Calculated properties

the reactant complex of the gas-phase protolysis YCp3 + HCOOH → Y(HCOO)Cp2 + CpH, singlet by ωB97X-D3(BJ) → interatomic distance R(Y-C) for the bond cleaved during the reaction 2.66 Å, Mayer bond order of the reaction's scissile Y–C bond 1.30, interatomic distance R(H-O) for the bond cleaved during the reaction 0.98 Å, Mayer bond order of the reaction's scissile H–O bond 0.89, Y-O internuclear distance for the bond formed in going from reactants to products 2.45 Å, Mayer bond order for the yttrium–oxygen bond established in the course of the reaction 0.25